Simulation summary

crystal	space group	system	functional	remark	DOS within ~0.4 eV of EF [states/eV per atom]
Ti3Ir2Sn3	P-62m	Sc on the Ti site, 1 in every 9 substituted	r²SCAN	-	0.663
TiRh2Al8	Immm	-	PBEsol	-	0.367
BaCaZnIn	F-43m	Na substituting for Ca, 1 in 8	HSE06	doubtful	0.651
Ti2NbTa2C5	R-3m	-	PBEsol	-	0.296